Ga2Al3P2Sb3 (space group Cm); r²SCAN; lattice constant a 7.180 Å; lattice constant b 4.158 Å; lattice constant c 17.22 Å; density 4.224 g/cm³; mean distance to the nearest neighbour 2.484 Å; mean distance from Al to its 4 nearest neighbours 2.561 Å
CoSe2, (001) film, about 10 Å thick; WC; work function 5.22 eV
Sc3AgIn2 (space group P4/mmm), (110) surface, 7.1 Å film; r²SCAN (remark: doubtful); density of states within about 0.2 eV of the Fermi level 0.831 states/eV per atom
AuAg2SiSe4 (100) (space group I-42m), 8.7 Å thick film; HSE06; work function 6.25 eV
CaHfO3 (space group R-3), (11-20) surface, 11.0 Å film; HSE06; mean distance to the nearest neighbour 2.070 Å; distance between the film's outermost nuclei 10.09 Å; shortest distance between two atoms 1.957 Å
MgLa2YO (space group P4/mmm); PBEsol; density of states within about 0.4 eV of the Fermi level 0.823 states/eV per atom
CaFeIrP2 (space group I-4m2), neutral P antisite on the Fe site, 25-atom supercell, elemental reference states; r²SCAN; formation energy 2.63 eV
WMo4S4Se6, atomically thin sheet; HSE06 (remark: doubtful); ionization potential 6.05 eV